An iron-for-tin substitution in calcium stannate (space group #62) (on 1 of 8 sublattice sites) was studied in CAM-B3LYP, where its computed gap between filled and empty levels equals 4.375 eV, its net spin moment of the cell equals 4 μB and its largest spin moment on one atom equals 3.477 μB. A neutral cadmium-on-magnesium antisite defect in SnCd₂MgO₄ (space group #38) (supercell of 32 atoms) was studied in rVV10, where its computed gap between filled and empty levels equals 0.841 eV. Within DFT (r2SCAN), an arsenic-for-silicon substitution (site 3 of 3) in Sn₃Si₅ (space group #42) (on 1 of 20 sublattice sites) is found to have a computed gap between filled and empty levels of 0.000 eV. Within hybrid DFT (HSE06), the neutral lead vacancy in lead hafnate (space group #46) (supercell of 30 atoms) is found to have a computed gap between filled and empty levels of 2.065 eV.